Calculated properties

1. rhombohedral ordered Mg0.5Cd0.5Te0.5Se0.5 (R3m): r²SCAN+rVV10 hole mass (in the ab plane) 0.45 m_e, hole mass (along c) 6.3 m_e
2. C18H28N2Si2 (P-1): HSE06 computed least direct gap 3.86 eV, computed band gap with spin-orbit coupling 3.85 eV